Computed values

TiO2 glass, reaction Ti-O + H2O → Ti-OH + H-O of one molecule with one Ti-O bond, initial state with the molecule next to one 1.88 Å bond chosen for a low-lying saddle point, target Ti bound to 5 O, departing O bound to 3 Ti at 101° and 127° from the bond / r2SCAN+rVV10 (remark: a learned potential made the glass; other bonds change too) / attacked-Ti Bader charge: 2.32 e / Bader charge of the leaving oxygen: -1.16 e / net Bader charge on the reacting molecule's O: -1.30 e / Bader charge of the transferred hydrogen: 0.68 e